Simulation summary

At the DFT-r2SCAN level, CsAlF4·2H2O (C2/c) shows a distance to the next valence band of 0.00 eV.
According to DFT-r2SCAN, La<sub>2</sub>Pt<sub>3</sub>Al<sub>4</sub>Si (P-4m2) has a colour CIELAB (L*) of 77, a colour CIELAB (a*) of 3, a colour CIELAB (b*) of 2 and a colour CIELAB (C*) of 3.